First-principles data

## Ge₃Se₂Te in P2₁/m, No. 11, (010) surface plane, 8.1 Å film
HISS results
ionization potential: 5.1 eV

## HgZn3S4 in P3m1, (11-20) surface, 5.8 Å film
r²SCAN+rVV10 results
ionization potential: 6.3 eV